crystal; space group; theory; mean atomic volume [A^3/atom]
La3Mg4Ga4; Immm; DFT (r2SCAN); 24.2
Hf3VMn8; Cm; DFT (r2SCAN); 15.4